Computed values

Q: What does DFT (r2SCAN) give for Mg2(BO3)F(111) surface (Pnma, #62) (outermost layer half a layer of Mg2B2O6, subsurface F)?
A: The displacement of surface boron atoms away from the middle of the slab is -0.06 angstrom and the displacement of surface magnesium atoms away from the middle of the slab is -0.56 angstrom.

Task: estimate the DFT (r2SCAN) result for KNa2P3O9(100) surface (P-1, #2) (outermost layer O, subsurface KO2).
Answer: displacement of surface oxygen atoms away from the middle of the slab -0.14 angstrom

Q: What does DFT (r2SCAN) give for Y3MnAlS7(10-10) surface (P63, #173) (outermost layer half a layer of Mn, subsurface S)?
A: The displacement of surface manganese atoms away from the middle of the slab is -0.33 angstrom.

Task: estimate the DFT (r2SCAN) result for the (100) surface of YNiSn (Pnma) (ending in Y over NiSn).
Answer: displacement of surface yttrium atoms away from the middle of the slab -0.27 angstrom

Q: What does DFT (r2SCAN) give for the (001) surface of Nb2(PO4)3 (C2/c) (ending in NbO2 over O)?
A: The displacement of surface oxygen atoms away from the middle of the slab is -0.07 angstrom and the displacement of surface niobium atoms away from the middle of the slab is -0.60 angstrom.

Task: estimate the r²SCAN+U result for NbMoO4(010) surface (Cmmm, #65) (outermost layer O, subsurface NbMoO2).
Answer: displacement of surface oxygen atoms away from the middle of the slab -0.04 angstrom

Task: estimate the DFT (r2SCAN) result for beta-pyrochlore RbOs2O6(111) surface (outermost layer half a layer of Os, subsurface Rb).
Answer: displacement of surface osmium atoms away from the middle of the slab -0.50 angstrom

Task: estimate the r²SCAN+rVV10 result for TiSnO3(100) surface (P21/m, #11) (outermost layer Sn, subsurface O).
Answer: displacement of surface tin atoms away from the middle of the slab -0.01 angstrom

Task: estimate the DFT (r2SCAN) result for ZrCoSn(10-10) surface (P-62m, #189) (outermost layer half a layer of ZrCoSn, subsurface Sn).
Answer: displacement of surface cobalt atoms away from the middle of the slab -0.29 angstrom, displacement of surface tin atoms away from the middle of the slab 0.29 angstrom and displacement of surface zirconium atoms away from the middle of the slab -0.35 angstrom

Task: estimate the DFT (r2SCAN) result for the (010) surface of Ca3Zn2Sn4 (C2/m) (ending in Ca3Zn2Sn4 over Ca3Zn2Sn4).
Answer: displacement of surface zinc atoms away from the middle of the slab -0.15 angstrom and displacement of surface tin atoms away from the middle of the slab 0.23 angstrom

Q: What does DFT (r2SCAN) give for wurtzite zinc sulfide(21-30) surface (outermost layer ZnS, subsurface ZnS)?
A: The displacement of surface zinc atoms away from the middle of the slab is -0.50 angstrom and the displacement of surface sulfur atoms away from the middle of the slab is 0.11 angstrom.

Q: What does r²SCAN+rVV10 give for Sn5Te6(0001) surface (R-3m, #166) (outermost layer Te, subsurface Sn)?
A: The displacement of surface tellurium atoms away from the middle of the slab is -0.03 angstrom.